crystal; case; functional; remark; optical effective mass of the conduction electrons [m0]; unscreened plasma frequency [eV]
2H-MoTe2 (P63/mmc) with I on 2.08% of the Te sites (5.4×10²⁰ cm⁻³); bulk layered crystal, periodic array of neutral dopants, at the undoped r2SCAN+rVV10 lattice, no spin-orbit coupling; r²SCAN on r²SCAN+rVV10 geometries; "the same calculation in HSE06 missed its lab check; the sampled k-points may miss some valleys"; 0.623; 1.09
cubic SrTiO3 (Pm-3m) with Cl on 4.17% of the O sites (2.1×10²¹ cm⁻³); periodic array of neutral dopants, at the undoped r2SCAN lattice, no spin-orbit coupling; LAK on r²SCAN geometries; "the same calculation in HSE06 missed its lab check; forms that distort the whole host were lower"; 0.806; 1.89
tin-doped cubic BN (space group F-43m), 6.25% B-site substitution, 5.3×10²¹ cm⁻³; regularly spaced neutral dopants, constrained to the pristine r2SCAN cell, no SO coupling; TASK on r²SCAN geometries; "the same calculation in HSE06 missed its lab check; the mass is rough, as the band is strongly mixed"; 0.571; 3.58